Simulation summary

crystal, case, functional, remark, result
"Ge(GeH3)2(SiH3)-H + HO2⁻ reaction (Ge-H oxidation in water, cluster model of SiGe)", "oxidation by a one-step mechanism, 1 mol dm⁻³ etchant, 3 explicit water molecules added", ωB97M-V/SMD//B3LYP-D4, "this method missed its lab check; the change with temperature is unreliable; B3LYP-D4 and ωB97M-V disagree, so the saddle may be misplaced; probably too high, as this functional overestimates saddles with a long O-O bond; ωB97M-V's barriers for Ge and SiGe are far above those from measured etch rates", largest free energy barrier at 80 °C measured from the reactants or any preceding minimum 135.2 kJ/mol; log10 of the Eyring rate constant per bond (s⁻¹) at 80 °C and 1 M etchant -7.1
F⁻-induced Si–O bond scission in Si(CH3)2(OH)–OH (low-k SiCOH cluster model) in aqueous solution, "with 3 extra explicit water molecules and 1 M etchant, via an associative route", ωB97M-V/SMD//B3LYP-D4, this method missed its lab check; the change with temperature is unreliable, largest free energy barrier at 80 °C measured from the reactants or any preceding minimum 107.8 kJ/mol; log10 of the Eyring rate constant per bond (s⁻¹) at 80 °C and 1 M etchant -3.1
aqueous cleavage of the Ge-O bond of Ge(GeH3)3-OGeH3 (a cluster model of germanium's native oxide) by OH⁻, "with 3 extra explicit water molecules and 1 M etchant, via an associative route", ωB97M-V/SMD//B3LYP-D4, "this method missed its lab check; the change with temperature is unreliable; rough, as its top isn't a saddle", largest free energy barrier at 80 °C measured from the reactants or any preceding minimum 45.3 kJ/mol; log10 of the Eyring rate constant per bond (s⁻¹) at 80 °C and 1 M etchant 6.2
the aqueous cleavage of the Si-O bond of Si(OSiH3)2(NH2)-OSiH3 (a cluster model of silicon oxynitride) by acid hydrolysis with H3O⁺, "3 further explicit waters, etchant at 1 mol/L, associative path", ωB97M-V/SMD//B3LYP-D4, this method missed its lab check; the change with temperature is unreliable, largest free energy barrier at 80 °C measured from the reactants or any preceding minimum 39.3 kJ/mol; log10 of the Eyring rate constant per bond (s⁻¹) at 80 °C and 1 M etchant 7.1; largest free energy barrier at 160 °C measured from the reactants or any preceding minimum 56.5 kJ/mol; log10 of the Eyring rate constant per bond (s⁻¹) at 160 °C and 1 M etchant 6.1
breaking of the Si–N bond by two molecules of aqueous HF in a Si(OH)3-NH2 cluster representing silicon nitride, "with 3 extra water molecules treated explicitly, 1 mol L⁻¹ preassembled etchant, via an associative pathway", ωB97M-V/SMD//B3LYP-D4, this method missed its lab check; the change with temperature is unreliable; ωB97M-V's Si-N barriers are far below those from measured etch rates, largest free energy barrier at 80 °C measured from the reactants or any preceding minimum 15.0 kJ/mol; lg(k/s⁻¹) per bond from Eyring theory at 80 °C and c(preassociated etchant) = 1 mol/L 10.7
the aqueous cleavage of the Si-N bond of Si(NH2)F2-NHSiH3 (a cluster model of silicon nitride) by HF with H3O⁺, "3 further explicit waters, etchant at 1 mol/L, its parts already together, associative path", ωB97M-V/SMD//B3LYP-D4, "this method missed its lab check; the change with temperature is unreliable; probably overstates the barrier, as another protonated group would leave first; ωB97M-V's Si-N barriers are far below those from measured etch rates", "Gibbs free energy barrier at 80 °C (largest rise from the reactants or any preceding minimum, including off-path minima) 50.0 kJ/mol; lg(k/s⁻¹) per bond from Eyring theory at 80 °C and c(preassociated etchant) = 1 mol/L 5.5"
wet-chemical oxidation of the germanium–silicon bond in Ge(SiH3)(OH)2–SiH3 (SiGe cluster model) by aqueous peracetic acid, "stepwise oxidation mechanism, 3 additional explicit waters, etchant concentration 1 mol/L", ωB97M-V/SMD//B3LYP-D4, this method missed its lab check; the change with temperature is unreliable; ωB97M-V's barriers for Ge and SiGe are far above those from measured etch rates, largest free energy barrier at 80 °C measured from the reactants or any preceding minimum 86.0 kJ/mol; log10 of the Eyring rate constant per bond (s⁻¹) at 80 °C and 1 M etchant 0.1
"aqueous oxidation of the Si-Si bond of SiH-Si at a corner of a ten-atom cage cut from silicon and capped with H, as on a (111) face (a cluster model of silicon) by HO2⁻", "stepwise oxidation mechanism, 3 additional explicit waters, etchant concentration 1 mol/L", ωB97M-V/SMD//B3LYP-D4, this method missed its lab check; the change with temperature is unreliable, largest free energy barrier at 80 °C measured from the reactants or any preceding minimum 55.6 kJ/mol; log10 of the Eyring rate constant per bond (s⁻¹) at 80 °C and 1 M etchant 4.6
OH⁻-mediated Ge–Si bond scission in the SiGe model cluster Ge(GeH3)(SiH3)(OH)-SiH3 in water, "with 3 extra explicit water molecules and 1 M etchant, via an associative route", ωB97M-V/SMD//B3LYP-D4, this method missed its lab check; the change with temperature is unreliable; ωB97M-V's barriers for Ge and SiGe are far above those from measured etch rates, largest free energy barrier at 80 °C measured from the reactants or any preceding minimum 98.4 kJ/mol; log10 of the Eyring rate constant per bond (s⁻¹) at 80 °C and 1 M etchant -1.7
the aqueous cleavage of the Si-N bond of Si(NHSiH3)2F-NHSiH3 (a cluster model of silicon nitride) by water (helped by H3PO4), "3 further explicit waters, etchant at 1 mol/L, associative path", ωB97M-V/SMD//B3LYP-D4, this method missed its lab check; the change with temperature is unreliable; ωB97M-V's Si-N barriers are far below those from measured etch rates, "Gibbs free energy barrier at 80 °C (largest rise from the reactants or any preceding minimum, including off-path minima) 63.3 kJ/mol; log10 of the Eyring rate constant per bond (s⁻¹) at 80 °C and 1 M etchant 3.5; Gibbs free energy barrier at 160 °C (largest rise from the reactants or any preceding minimum, including off-path minima) 71.0 kJ/mol; log10 of the Eyring rate constant per bond (s⁻¹) at 160 °C and 1 M etchant 4.4"
the aqueous cleavage of the Si-O bond of Si(OH)3-OPO(OH)2 (a cluster model of phosphosilicate glass) by H3PO4, "3 further explicit waters, etchant at 1 mol/L, associative path", ωB97M-V/SMD//B3LYP-D4, this method missed its lab check; the change with temperature is unreliable, largest free energy barrier at 80 °C measured from the reactants or any preceding minimum 38.0 kJ/mol; log10 of the Eyring rate constant per bond (s⁻¹) at 80 °C and 1 M etchant 7.2; largest free energy barrier at 160 °C measured from the reactants or any preceding minimum 57.3 kJ/mol; log10 of the Eyring rate constant per bond (s⁻¹) at 160 °C and 1 M etchant 6.0
neutral Si–N hydrolysis of Si(NH2)F2-NH2 (Si3N4 cluster model) in water, "in neat water with 3 additional explicit waters, associative route", ωB97M-V/SMD//B3LYP-D4, this method missed its lab check; the change with temperature is unreliable; ωB97M-V's Si-N barriers are far below those from measured etch rates, largest free energy barrier at 80 °C measured from the reactants or any preceding minimum 51.2 kJ/mol; lg(k/s⁻¹) per bond from Eyring theory in pure H2O at 80 °C 5.3; largest free energy barrier at 160 °C measured from the reactants or any preceding minimum 65.9 kJ/mol; lg(k/s⁻¹) per bond from Eyring theory in pure H2O at 160 °C 5.0
"breaking of the Si-C bond in a cluster model of SiC or SiCO, Si(OH)3-CH2CH2SiH3, through acid hydrolysis with H3O⁺ in water", "3 more waters included explicitly, 1 mol dm⁻³ etchant, proceeds dissociatively", ωB97M-V/SMD//B3LYP-D4, "this method missed its lab check; the change with temperature is unreliable; probably too high, as the hydronium must stay beside the bond", largest free energy barrier at 80 °C measured from the reactants or any preceding minimum 198.7 kJ/mol; log10 of the Eyring rate constant per bond (s⁻¹) at 80 °C and 1 M etchant -16.5; largest free energy barrier at 160 °C measured from the reactants or any preceding minimum 212.8 kJ/mol; log10 of the Eyring rate constant per bond (s⁻¹) at 160 °C and 1 M etchant -12.7
Ge-S bond breaking by HBr(aq) in GeS2 modeled as a GeH2(OH)-SGeH3 cluster, "explicit solvation by 3 extra waters, 1 molar etchant in preassociated form, direct channel, not via an adduct", ωB97M-V/SMD//B3LYP-D4, this method missed its lab check; the change with temperature is unreliable, largest free energy barrier at 80 °C measured from the reactants or any preceding minimum 82.5 kJ/mol; lg(k/s⁻¹) per bond from Eyring theory at 80 °C and c(preassociated etchant) = 1 mol/L 0.7
Si–Si oxidation reaction between the HO2⁻ anion and the Si(OH)2F–SiH3 molecular cluster model of silicon in water, "stepwise oxidation mechanism, 3 additional explicit waters, etchant concentration 1 mol/L", ωB97M-V/SMD//B3LYP-D4, this method missed its lab check; the change with temperature is unreliable, largest free energy barrier at 80 °C measured from the reactants or any preceding minimum 37.5 kJ/mol; log10 of the Eyring rate constant per bond (s⁻¹) at 80 °C and 1 M etchant 7.3
In-As bond breaking by HF(aq) in InAs modeled as an InCl2(H2O)-AsH2 cluster, "3 additional explicit waters, etchant concentration 1 mol/L, via initial coordination of the entering group to the metal", ωB97M-V/SMD//B3LYP-D4, "this method missed its lab check; the change with temperature is unreliable; the metal has fewer neighbors than in many solids, so may react far more easily than its film; the metal may hold too few waters; ωB97M-V's barriers on metals are below measured ones", largest free energy barrier at 80 °C measured from the reactants or any preceding minimum 79.3 kJ/mol; log10 of the Eyring rate constant per bond (s⁻¹) at 80 °C and 1 M etchant 1.1